Calculated properties

Zn5Sb2Br4 (C2, No. 5) by r²SCAN+rVV10 → formation energy -0.48 eV per atom
NaBa7Pt (I4mm, No. 107) by r²SCAN → formation energy -0.24 eV per atom
ordered ScHf0.5Zr0.5N2 (P4/mmm, No. 123) by r²SCAN → formation energy -2.11 eV per atom
SbF3 (C2/c, No. 15) by r²SCAN+rVV10 → formation energy -2.47 eV per atom [experiment: SbF3 (Ama2): formation enthalpy = -916 kJ/mol (298 K)]
Na3SbS4 (I-43m) by r²SCAN+rVV10 → formation energy -0.94 eV per atom
Cs2TiP2 (Ibam, No. 72) by r²SCAN → formation energy -0.83 eV per atom
Y2WO6 (C2/c, No. 15) by r²SCAN+rVV10 → formation energy -3.36 eV per atom [experiment: Y2WO6 (P2/c): formation enthalpy = -2929 kJ/mol]
InAlWO6 (P42nm, No. 102) by HSE06 → formation energy -2.22 eV per atom
NiAs-type TiTe (P63/mmc, No. 194) by r²SCAN → formation energy -0.68 eV per atom
Sn(NH2)Br (Immm, No. 71) by optB86b-vdW → formation energy -0.42 eV per atom
LiSc2O3 (I41/amd, No. 141) by r²SCAN → formation energy -3.21 eV per atom
TlInSe2 (R-3m, No. 166) by r²SCAN → formation energy -0.65 eV per atom
KCu2NbS4 (Ama2, No. 40) by r²SCAN → formation energy -1.00 eV per atom
Sc3NbH8 (I4/mmm, No. 139) by r²SCAN → formation energy -0.65 eV per atom
ScAlTe (P4/nmm, No. 129) by PBEsol → formation energy -0.69 eV per atom
Ge7SiAs8Se8 (Fdd2) by r²SCAN+rVV10 → formation energy -0.22 eV per atom